Within rev-vdW-DF2 on r2SCAN+rVV10 geometries, one H2 molecule on defect-free suspended single-layer 1H-MoS2 (remark: r2SCAN+rVV10 missed its lab check on the few such cases measured; assumes that the spin changes freely; the gas bonds to the opening on its way, and may stay there; the molecule splits and forms again on the way; partly strain, at r2SCAN+rVV10's lattice constant) is found to have an Ea for membrane permeation (from the physisorbed state) of 4.41 eV.